Simulation summary

Q: What does HSE06-D3(BJ) on r2SCAN+rVV10 geometries give for one H2 molecule on free-standing monolayer 1H-WSe2 with one Se vacancy in the upper face (remark: r2SCAN+rVV10 missed its lab check on the few such cases measured; one such state, which may not be the lowest)?
A: The energy relative to the free gas (dissociated and chemisorbed) is -0.79 eV.

Q: What does r2SCAN+rVV10 give for one Cl2 molecule in fluorosilicate glass (SiOF) with 7% F (modelled as Si36F8O68) (at one cell's bottleneck, in a ring of 12 Si and 12 O atoms, centred 2.47 Å from the nearest atom of the undisturbed glass, closest contact Cl to F 2.77 Å) (remark: the glass is a bond-switching model)?
A: The length of the jump through the saddle point is 5.1 Å, the net displacement of the most displaced host atom in the barrier-crossing event is 0.8 Å, the ETS − E(shallower site) for that single hop at coarser settings is 0.38 eV and the ETS − E(deeper site) for that single hop at coarser settings is 0.84 eV.

Task: estimate the DFT (r2SCAN) result for a Ga atom (bonded to 4 O; to 5 O without the defect; 2.41 Å from the defect) at an O vacancy (charge 0; the missing O was bonded to 2 In and 2 Ga; nearest metals In at 2.1 Å, In at 2.1 Å, Ga at 2.1 Å, Ga at 2.4 Å and In at 3.5 Å) in amorphous In-Ga-Zn oxide (In:Ga:Zn = 3:2:1) (remark: such values missed their lab check; a learned potential made the glass).
Answer: gallium-71 quadrupolar coupling C_Q 27.8 MHz and ηQ 0.35

Task: estimate the rev-vdW-DF2 result for HfCl2* + H* → HfCl* + HCl* on the Si-terminated HfSi(210) surface (b < c < a) (remark: this method missed its lab check; freeing the products takes more than this barrier; the saddle is mainly another motion than the bond's breaking; a reactant or product has no intact minimum).
Answer: ETS − EIS, with the reactants adsorbed separately as the initial state 2.74 eV

Task: estimate the harmonic transition-state theory on rev-vdW-DF2 result for WBr_ads → W_ads + Br_ads on the (110) surface of tungsten (remark: this method missed its lab check on barriers).
Answer: log10 of the forward rate coefficient in s⁻¹ at 200 °C 10.0, log10 of the forward rate coefficient in s⁻¹ at 300 °C 10.4, log10 of the forward rate coefficient in s⁻¹ at 400 °C 10.7 and log10 of the reverse rate constant in s⁻¹ at 300 °C, per site at unit coverages 8.9

Task: estimate the transition-state theory on HSE06-D3(BJ)//r2SCAN+rVV10 result for the etch step (*Si)(*SiH)2SiCl + HCl(g) → (*SiH)2SiCl2 + *SiH (HCl breaking the Si-Si back bond) on Si(110) with a single hydrogen atom chemisorbed on each first-layer silicon atom (cell area 1.25 nm²) (remark: r2SCAN+rVV10 missed its lab check on barriers).
Answer: log10 of the reaction rate per free site in s⁻¹ from the gas phase at 1 Torr and 25 °C -31.5, log10 of the reaction rate per free site in s⁻¹ from the gas phase at 1 Torr and 250 °C -16.4, log10 of the reaction rate per free site in s⁻¹ from the gas phase at 1 Torr and 600 °C -8.3, log10 of the rate constant in s⁻¹ for reaction from the adsorbed state at 25 °C -25.5 and log10 of the rate constant in s⁻¹ for reaction from the adsorbed state at 250 °C -9.3

Task: estimate the transition-state theory on r2SCAN+rVV10 result for the reaction [C4H9S]* + MoCl5 → Cl* + [C4H9S]MoCl4 at a full inhibitor layer of butanethiol (bound by BuSH + OH* → C4H9S* + H2O; 5.7 per nm²), less one molecule per cell, on OH-terminated wz-CoO(0001), 5.7 bridge-bonded OH per nm², a model for cobalt's native oxide (in-plane cell area 1.40 nm², pressure of the gas 10 Pa) (remark: not checked against measurements; from a constrained structure, not a true saddle; its electronic state is in doubt; the top may be a constrained point on the way into the layer; with estimated vibrations).
Answer: base-10 logarithm of the reactive sticking coefficient, 400 °C -4.9

Task: estimate the HSE06 on r2SCAN geometries result for an H atom (of a hydroxyl; nearest O at 0.972 and 2.36 Å; its O has In at 2.17 Å (which has 6 O), In at 2.21 Å (6 O), In at 2.63 Å (5 O)) at an O vacancy holding two H (charge +2; as one H on metal and a hydroxyl; the missing O was bonded to 2 In, 1 Ga and 1 Zn; nearest metals Zn at 2.0 Å, Ga at 2.1 Å, In at 2.5 Å, In at 2.9 Å and Ga at 3.2 Å) in amorphous mixed oxide of indium, gallium and zinc in the atomic proportions 1:2:1 (remark: such values missed their lab check, which had only other elements; a learned potential made the glass).
Answer: nuclear quadrupole coupling constant C_Q of ²H 0.284 MHz and ηQ 0.02

Q: What does r2SCAN+rVV10 give for the reaction AsH2* → AsH* + H* (decomposition of an adsorbed fragment; the group's H moves to a surface Ge atom that is three or more bonds from its site, and its As atom bonds to a surface Ge atom that is two bonds from its site) at the two atoms of one dimer (Ge-AsH2 and Ge-H) on Ge-terminated Si(001)-(2×1), clean apart from the reaction site, with Ge as the top atomic layer (2.36 nm² supercell) (remark: other bonds change too; the saddle covers only part of the step)?
A: The d(H–Ge) at the TS (bond formed) is 1.79 Å, the d(As–Ge) at the TS (bond formed) is 3.57 Å, the transition-state interatomic distance of the As–H bond broken in the reaction is 2.06 Å and the lower-bound estimate of the transition structure's imaginary frequency is 924 cm⁻¹.

Task: estimate the r2SCAN-D4//ωB97X-D3(BJ) result for the gas-phase DEA reaction GeCl2Br + e⁻ → GeClBr⁻ + Cl (remark: not checked against measurements).
Answer: thermodynamic threshold energy at 0 K 0.56 eV

Q: What does optB88-vdW//r2SCAN+rVV10 give for the reaction MoCl5 → MoCl4* + Cl* at a full inhibitor layer of butylphosphonic acid (bound by BuPO3H2 → PC4H10O3* + ½ H2; 5.6 per nm²) on TiN (100), bare (surface cell area 1.78 nm²) (remark: not checked against measurements; a surface atom is drawn up, over an unknown barrier; from a constrained structure, not a true saddle; the adsorbed precursor is ionized, so this holds only at about one per cell)?
A: The activation barrier relative to the adsorbed state is 6.07 eV.

Q: What does RPBE//rev-vdW-DF2 give for CH3O* on Al/Rh-terminated RhAl(110) (supercell area of 1.01 nm²) (remark: not checked against measurements; the surface itself rearranges)?
A: The ΔEf per adsorbate at θ = 7.9 nm⁻² (ref. CH4(g), H2O(g), H2(g)) is 1.23 eV, the ΔEf per adsorbate at θ = 8.9 nm⁻² (ref. CH4(g), H2O(g), H2(g)) is 1.28 eV and the ΔEf per adsorbate at θ = 9.9 nm⁻² (ref. CH4(g), H2O(g), H2(g)) is 1.49 eV.

Task: estimate the B2GP-PLYP-D3(BJ)//ωB97X-D3(BJ) result for the gas-phase dissociative ionization e⁻ + TeH(OSiMe3) → Te(OSiMe3)⁺ + H + 2 e⁻ (remark: not checked against measurements).
Answer: thermodynamic threshold energy at 0 K 10.32 eV

Q: What does harmonic transition-state theory on r2SCAN+rVV10//rev-vdW-DF2 give for the step from TiBr2* + H* to TiBr* + HBr* on the C49-TiSi2(021) slab terminated by silicon (axes chosen so that b > c > a) (remark: the same calculation in rev-vdW-DF2 missed its lab check on barriers)?
A: The log₁₀(k1/s⁻¹), forward step, per site with θ = 1 for each adsorbed reactant, T = 200 °C is -4.9, the log₁₀(k1/s⁻¹), forward step, per site with θ = 1 for each adsorbed reactant, T = 300 °C is -1.7, the log₁₀(k1/s⁻¹), forward step, per site with θ = 1 for each adsorbed reactant, T = 400 °C is 0.5 and the log10 of the reverse rate constant in s⁻¹ at 300 °C, per site at unit coverages is 11.3.

Task: estimate the r2SCAN-D4//ωB97X-D3(BJ) result for the homogeneous gas reaction ScBr3 + H → ScBr2 + HBr (abstraction by H) (remark: the same calculation in ωB97M-V missed its lab check on transition metals' reaction enthalpies).
Answer: ΔH_rxn at 298 K 88.9 kJ/mol

Task: estimate the LAK on r2SCAN geometries result for an In atom (bonded to 5 O; to 6 O without the defect; 2.19 Å from the defect) at an O vacancy (charge +2; the missing O was bonded to 3 In and 1 Zn; nearest metals Zn at 1.7 Å, In at 2.2 Å, In at 2.3 Å, Ga at 3.1 Å and Ga at 3.3 Å) in InGaZnO4 in the amorphous state (remark: such values missed their lab check, which had only other elements; a learned potential made the glass; includes a lasting rearrangement of the glass; the sign means little, as η is near 1).
Answer: ¹¹⁵In NQCC (C_Q) 226 MHz

Task: estimate the HSE06 on r2SCAN geometries result for a Ga atom (neighbours O at 1.92, 1.93, 1.96 and 1.99 Å; H at 1.62 Å; nearest metal Zn at 2.97 Å; 1.62 Å from the defect) at an O vacancy holding two H (charge 0; as two H on metals; the missing O was bonded to 1 Ga and 3 Zn; nearest metals Zn at 1.6 Å, Ga at 1.9 Å, Zn at 1.9 Å, Zn at 3.0 Å and Zn at 3.2 Å) in a-Ga-Zn-O (cation ratio Ga:Zn = 1:2) (remark: such values missed their lab check; a learned potential made the glass; the sign means little, as η is near 1).
Answer: gallium-71 quadrupolar coupling C_Q 16.9 MHz and ηQ 0.91

Q: What does B2GP-PLYP-D3(BJ)//ωB97X-D3(BJ) give for the electron-impact fragmentation of SiCl2BrI gas into the cation SiClBrI⁺ and the atomic anion Cl⁻ (remark: not checked against measurements)?
A: The thermodynamic threshold energy at 0 K is 8.38 eV.

Q: What does rev-vdW-DF2//r2SCAN+rVV10 give for the reaction InMe3 → InMe2* + Me* (InMe3 = trimethylindium) on amorphous Al2O3 film surface with an areal OH density of 7.2/nm² (surface cell area 1.11 nm²) (remark: not checked against measurements; one patch of a glass that a learned potential made; the slab has a lower form)?
A: The annealed-surface reaction energy, separated reactants to adsorbed products is -1.22 eV.

Q: What does ωB97M-V//ωB97X-D3(BJ) give for the gas-phase dissociation YCl3(OH2)⁻ → YCl3⁻ + H2O (remark: not checked against measurements)?
A: The dissociation energy at 0 K is 0.47 eV.

Q: What does ωB97M-V//ωB97X-D3(BJ) give for gaseous AlMe2Et (name: ethyldimethylaluminium) (remark: not checked against measurements; the ion is at best metastable)?
A: The adiabatic electron affinity is -0.17 eV and the anion VDE is 0.55 eV.

Task: estimate the LAK + Boltzmann transport with a constant mean free path result for TiBe12 [I4/mmm] (r2SCAN structure) (remark: the same calculation in r2SCAN missed its lab check; so anisotropic that a polycrystal's value can lie far from the mean).
Answer: low-field ordinary Hall constant at 295 K for a field applied along the a direction (positive if hole-like) 1.38 ×10⁻¹⁰ m³/C, ordinary part of the weak-field Hall coefficient at 295 K for H//c (RH < 0 if electron-like) 6.09 ×10⁻¹⁰ m³/C and low-field ordinary Hall constant at 295 K, averaged over field directions (positive if hole-like) 2.95 ×10⁻¹⁰ m³/C

Q: What does r2SCAN with HSE06 band edges give for a Pb dopant on a Ga site (Pb_{Ga}) in α-Ga2O3 [R-3c, No. 167] (remark: a charge may not be stable; such peaks were too low in GaN; this method missed its lab check on levels)?
A: The Eem (radiative h⁺ capture, initial charge 0) is 2.41 eV.

Q: What does r2SCAN+rVV10 give for pseudomorphic Rh on monolayer h-BN (2 monolayers)?
A: The Φ is 5.29 eV, the nearest-neighbour distance between first-layer atoms and substrate N atoms is 3.19 Å, the q_Bader per atom (first layer) is 0.00 e, the top-layer spin magnetic moment per atom (Hirshfeld, absolute value) is 0.00 μ_B and the surface-layer d-band centre with respect to the Fermi level is -2.34 eV.